compound, system, theory, remark, result
bare W(110), "reaction [C4H9S]* + WF6 → F* + [C4H9S]WF5* at a full inhibitor layer of butanethiol (bound by BuSH → C4H9S* + ½ H2; 6.1 per nm²), less one molecule per cell,, 1.48 nm² cell, gas at 10 Pa", transition-state theory on r2SCAN+rVV10, "not checked against measurements; from a constrained structure, not a true saddle; the reference layer relaxed to a lower form; with estimated vibrations", "log₁₀ of the Arrhenius prefactor for the surface reaction starting from the adsorbed state, in s⁻¹, at 400 °C 13.3; decadic logarithm of the rate coefficient in s⁻¹ for reaction out of the adsorbed state at 400 °C 9.1"
"methylated amorphous SiO2 (a model of SiOCH), with 2.8 Si-CH3 and 1.4 OH per nm², carrying the product of O-H* + MoCp2H2 → O-MoH2(C5H5)* + CpH", "reaction MoH2(C5H5)* + H2 → MoH3(C5H5)* + H* (with that H on an atom that held the fragment), 1.45 nm² cell", optB88-vdW//r2SCAN+rVV10, not checked against measurements; one patch of a glass that a learned potential made; the slab may have a lower form, activation barrier from the adsorbed state 1.53 eV; TS energy relative to separated reactants 1.29 eV; reaction energy from the separated reactants to the adsorbed products 1.21 eV
amorphous HfO2 surface with an OH density of 6.7 nm⁻², "reaction O-H* + Si3H8 → O-SiH(SiH3)2* + H2, surface cell area 1.19 nm², p = 10 Pa", transition-state theory on optB88-vdW//r2SCAN+rVV10, r2SCAN+rVV10 missed its lab check on sticking probabilities; one patch of a glass that a learned potential made, "Arrhenius activation energy Ea with the adsorbed state as initial state, T = 250 °C 0.99 eV; decadic logarithm of the rate coefficient in s⁻¹ for reaction out of the adsorbed state at 250 °C 1.5; base-10 logarithm of the reverse rate coefficient in s⁻¹ at 250 °C -5.7; log10 of the reaction probability at 250 °C -8.1"
bare TiN(100) slab, "bis(cyclopentadienyl)nickel adsorbed on a full inhibitor layer of butanethiol (bound by BuSH → C4H9S* + ½ H2; 5.6 per nm²), surface cell area 1.78 nm², p = 10 Pa", transition-state theory on r2SCAN+rVV10, not checked against measurements; the reference layer relaxed to a lower form; with estimated vibrations, "log10 of the equilibrium fractional coverage by the intact molecule at 250 °C, ignoring reactions -9.7"
amorphous Al2O3 surface with an OH density of 7.2 nm⁻², "reaction C8H11O2Si* + H2 → C8H12O2Si + H* at a full inhibitor layer of trimethoxy(phenyl)silane (bound by SiPh(OMe)3 + H* → SiC8H11O2* + CH4O; 1.8 per nm²), 1.11 nm² periodic slab model", optB88-vdW//r2SCAN+rVV10, r2SCAN+rVV10 missed its lab check on layers' densities and losses; one patch of a glass that a learned potential made; the slab has a lower form, reaction energy from the separated reactants to the separated products 2.59 eV
hydrogen-terminated 4H-SiC(0001) surface with one H bonded to each topmost Si, "reaction Si-H* + Hf(OtBu)4 → Si-OtBu* + HfH(OtBu)3 (Hf(OtBu)4 = tetrakis(tert-butoxo)hafnium), 1.56 nm² periodic slab model", rev-vdW-DF2//r2SCAN+rVV10, not checked against measurements; on the hexagonally stacked one of this polytype's two terraces, reaction energy from the separated reactants to the adsorbed products 0.10 eV; reaction energy from the separated reactants to the separated products 0.73 eV; energy required to desorb the gaseous product 0.63 eV
clean Rh(111), "reaction Hf(NMe2)4 → C8H23HfN4* + H* (by C-H scission; Hf(NMe2)4 = tetrakis(dimethylamido)hafnium) at a full inhibitor layer of (dimethylamino)trimethylsilane (bound by SiMe3(NMe2) → SiC5H14N* + ½ H2; 2.0 per nm²), less one molecule per cell,, surface cell area 0.99 nm², p = 10 Pa", transition-state theory on rev-vdW-DF2//r2SCAN+rVV10, not checked against measurements; its electronic state is in doubt; r2SCAN+rVV10's magnetism here may be an artefact; with estimated vibrations, "Arrhenius activation energy Ea with the adsorbed state as initial state, T = 250 °C 0.25 eV; decadic logarithm of the rate coefficient in s⁻¹ for reaction out of the adsorbed state at 250 °C 6.1; base-10 logarithm of the reverse rate coefficient in s⁻¹ at 250 °C 6.8; log10 of the reaction probability at 250 °C -4.3"
clean Cu(111), "reaction Ta(NtBu)(NMe2)3 → C10H26N4Ta* + H* (by C-H scission; Ta(NtBu)(NMe2)3 = (tert-butylimido)tris(dimethylamido)tantalum), 1.48 nm² periodic slab model", rev-vdW-DF2//r2SCAN+rVV10, r2SCAN+rVV10 missed its lab check on barriers, activation barrier from the adsorbed state 0.96 eV; TS energy relative to separated reactants -0.44 eV
"hydroxylated hexagonal La2O3(0001), with 10.0 OH per nm²", "reaction [C4H9S]* + HfCl4 → Cl* + [C4H9S]HfCl3 at a full inhibitor layer of butanethiol (bound by BuSH + OH* → C4H9S* + H2O; 5.8 per nm²), 1.20 nm² cell, gas at 10 Pa", transition-state theory on HSE06-D3(BJ)//r2SCAN+rVV10, "not checked against measurements; a higher saddle may lie on the way; from a constrained structure, not a true saddle; other bonds change too; the slab has a lower form; the surface has many forms, and lower ones may exist; with estimated vibrations", decadic logarithm of the rate coefficient in s⁻¹ for reaction out of the adsorbed state at 250 °C -9.9
dimerized Si(100)-(2×1) slab bearing one NH2 per dimer along one side of the row and one H per dimer along the other, "reaction Ru(tmm)(CO)3 → Ru(tmm)(CO)2* + CO (Ru(tmm)(CO)3 = tricarbonyl(trimethylenemethane)ruthenium), surface cell area 1.18 nm², p = 10 Pa", transition-state theory on HSE06-D3(BJ)//r2SCAN+rVV10, r2SCAN+rVV10 missed its lab check on sticking probabilities, "Arrhenius activation energy Ea with the adsorbed state as initial state, T = 250 °C 1.76 eV; decadic logarithm of the rate coefficient in s⁻¹ for reaction out of the adsorbed state at 250 °C -3.9; base-10 logarithm of the reverse rate coefficient in s⁻¹ at 250 °C 3.4; log10 of the reaction probability at 250 °C -16.3"
clean Mo(110), "reaction C8H20NSi* → CH2* + C7H18NSi* at a full inhibitor layer of butyl(dimethylamino)dimethylsilane (bound by SiMe2(nBu)(NMe2) → SiC8H20N* + ½ H2; 2.0 per nm²), 1.54 nm² periodic slab model", transition-state theory on r2SCAN+rVV10, this method missed its lab check on layers' densities and losses; an unconfirmed saddle; the products may lie far above their lowest places; with estimated vibrations, base-10 logarithm of the reverse rate coefficient in s⁻¹ at 250 °C 7.6
bare Ru(0001), "reaction TaCl5 → TaCl4* + Cl* at a full inhibitor layer of (dimethylamino)trimethylsilane (bound by SiMe3(NMe2) → SiC5H14N* + ½ H2; 1.9 per nm²), less one molecule per cell,, 1.57 nm² cell, gas at 10 Pa", transition-state theory on rev-vdW-DF2//r2SCAN+rVV10, not checked against measurements; an unconfirmed saddle; with estimated vibrations, "Arrhenius activation energy Ea with the adsorbed state as initial state, T = 400 °C 0.28 eV; decadic logarithm of the rate coefficient in s⁻¹ for reaction out of the adsorbed state at 400 °C 11.1; base-10 logarithm of the reverse rate coefficient in s⁻¹ at 400 °C 11.2; log₁₀ of the forward reaction rate per surface site (s⁻¹) at 400 °C, back reaction ignored 4.0"
distorted bare cubic TaN(100) surface, "reaction [C5H14NSi]* + Hf(NMe2)4 → NMe2* + [C5H14NSi]Hf(NMe2)3* (Hf(NMe2)4 = tetrakis(dimethylamido)hafnium) at a full inhibitor layer of (dimethylamino)trimethylsilane (bound by SiMe3(NMe2) → SiC5H14N* + ½ H2; 1.9 per nm²), surface cell area 1.54 nm², p = 10 Pa", transition-state theory on optB88-vdW//r2SCAN+rVV10, "not checked against measurements; an upper limit; from a constrained structure, not a true saddle; its electronic state is in doubt; the ideal slab's distortion is peculiar to this cell; the true top may be higher; with estimated vibrations", decadic logarithm of the rate coefficient in s⁻¹ for reaction out of the adsorbed state at 250 °C -20.0
"(0001) surface of wurtzite CoO bearing 5.7 bridging OH groups per square nanometre, representing cobalt native oxide", "bis(ethylcyclopentadienyl)ruthenium adsorbed on a full inhibitor layer of 3-hexyne (bound by hexyne + H* → C6H11*; 2.8 per nm²), less one molecule per cell,, 1.40 nm² periodic slab model", transition-state theory on optB88-vdW//r2SCAN+rVV10, not checked against measurements; this method nearly closes the oxide's gap; with estimated vibrations, Arrhenius Ea for molecular desorption at 250 °C 1.05 eV; log10 of the rate coefficient for molecular desorption in s⁻¹ at 150 °C 5.7; log10 of the rate coefficient for molecular desorption in s⁻¹ at 250 °C 8.1; log10 of the rate coefficient for molecular desorption in s⁻¹ at 350 °C 9.7
"model native oxide of Mo: a-MoO3, 4.1 OH nm⁻²", "reaction Ru(tmm)(CO)3 → Ru(tmm)(CO)2* + CO (Ru(tmm)(CO)3 = tricarbonyl(trimethylenemethane)ruthenium) at a full inhibitor layer of (dimethylamino)trimethylsilane (bound by SiMe3(NMe2) + H* → SiC3H9* + C2H7N; 2.7 per nm²), surface cell area 1.46 nm², p = 10 Pa", transition-state theory on HSE06-D3(BJ)//r2SCAN+rVV10, not checked against measurements; one patch of a glass that a learned potential made; with estimated vibrations, "log₁₀ of the net reaction rate per surface site (s⁻¹) at 250 °C, side reactions ignored -14.7; log₁₀ of the net reaction rate per surface site (s⁻¹) at 350 °C, side reactions ignored -12.3"
amorphous Si3N4 with 4.3 NH2 and 4.3 NH per nm², "reaction N-[C6H12BO2]* + HfCl4 → N-HfCl3* + [C6H12BO2]Cl at a full inhibitor layer of pinacolborane (bound by HBpin + H* → BC6H12O2* + H2; 1.7 per nm²), 1.16 nm² cell", optB88-vdW//r2SCAN+rVV10, not checked against measurements; an unconfirmed saddle; its edge-sharing tetrahedra may be unusually reactive; one patch of a glass that a learned potential made; the slab has a lower form, TS energy relative to separated reactants 0.07 eV; activation barrier from the adsorbed state 1.69 eV
clean p(2×2)-reconstructed Ge(100) surface with asymmetric dimers, "(tert-butyl)phosphine adsorbed, surface cell area 1.28 nm², p = 10 Pa", transition-state theory on HSE06-D3(BJ)//r2SCAN+rVV10, not checked against measurements, "log10 of the equilibrium fractional coverage by the intact molecule at 250 °C, ignoring reactions 0.0"
"Cu2O(100) with 5.6 bridging OH per nm² (a model of copper's native oxide), carrying the product of O-H* + MoO2Br2 → O-MoO2Br* + HBr", "H2 adsorbed, 1.43 nm² cell", optB88-vdW//r2SCAN+rVV10, not checked against measurements, "adsorption energy for molecular (undissociated) adsorption, negative if favorable -0.12 eV"